reaction Ru(PhEt)(chd)* → Ru(PhEt)* + chd* on Ru(0001) precovered with 7.5 NH per nm², 1.59 nm² cell, PhEt: ethylbenzene, chd: 1,3-cyclohexadiene; harmonic transition-state theory on RPBE//rev-vdW-DF2 (remark: DFT didn't follow the whole path; may be too fast, as any rise to the separated fragments isn't counted); log10 of the reaction probability per collision from the gas (300 °C, if the layer doesn't block it): -36.7